Crystal & Symmetry & System & Theory & Result \\
\hline
B-niobia (111) & - & terminated by O over O and O & r2SCAN meta-GGA & out-of-plane displacement of outer oxygen atoms (positive away from the slab centre) 0.03 angstrom \\
rhombohedral thallium bismuth telluride (10$\bar{1}$4) & R$\bar{3}$m, rhombohedral & terminated by Te over TlBi & r²SCAN+rVV10 & out-of-plane displacement of outer tellurium atoms (positive away from the slab centre) -0.02 angstrom \\
monoclinic silver tellurate (10$\bar{2}$) & C2/c, monoclinic & terminated by O over O, O and 2 O & r2SCAN meta-GGA & out-of-plane displacement of outer oxygen atoms (positive away from the slab centre) 0.03 angstrom \\
monoclinic PtAgTeO$_{6}$ (112) & C2/c, monoclinic & terminated by 2 O over 2 O and PtTe & r2SCAN meta-GGA & out-of-plane displacement of outer oxygen atoms (positive away from the slab centre) 0.07 angstrom \\
monoclinic KVO$_{2}$(SO$_{4}$)·3H$_{2}$O (001) & P2$_{1}$, monoclinic & terminated by OH over O & r2SCAN meta-GGA & out-of-plane displacement of outer hydrogen atoms (positive away from the slab centre) -0.08 angstrom; out-of-plane displacement of outer oxygen atoms (positive away from the slab centre) 0.06 angstrom \\
C15 LaPt2 & Fd-3m & (110) surface, ending in half a plane of LaPt over Pt & r2SCAN meta-GGA & out-of-plane displacement of outer lanthanum atoms (positive away from the slab centre) -0.21 angstrom; out-of-plane displacement of outer platinum atoms (positive away from the slab centre) -0.35 angstrom \\
scheelite-type BiLiF$_{4}$ (101) & - & terminated by F over Li & r2SCAN meta-GGA & out-of-plane displacement of outer fluorine atoms (positive away from the slab centre) -0.02 angstrom \\
Ru2FeSi & Fm-3m & (111) surface, ending in half a plane of Si over Ru & r2SCAN meta-GGA & out-of-plane displacement of outer silicon atoms (positive away from the slab centre) -0.28 angstrom \\
tetragonal Bi$_{3}$Ba$_{6}$O$_{2}$ (103) & I4/mmm, tetragonal & terminated by Bi over 2 Ba & r²SCAN+rVV10 & out-of-plane displacement of outer bismuth atoms (positive away from the slab centre) -0.19 angstrom \\
monoclinic CrScY$_{2}$S$_{6}$ (111) & P2$_{1}$/c, monoclinic & terminated by S over 3 S & r2SCAN meta-GGA & out-of-plane displacement of outer sulfur atoms (positive away from the slab centre) 0.05 angstrom \\
BiScS3 & P21/m & (10-1) surface, ending in S over ScS & r²SCAN+rVV10 & out-of-plane displacement of outer sulfur atoms (positive away from the slab centre) 0.05 angstrom \\
orthorhombic YB (100) & Pnma, orthorhombic & terminated by Y over Y and 2 B & r2SCAN meta-GGA & out-of-plane displacement of outer yttrium atoms (positive away from the slab centre) -0.01 angstrom \\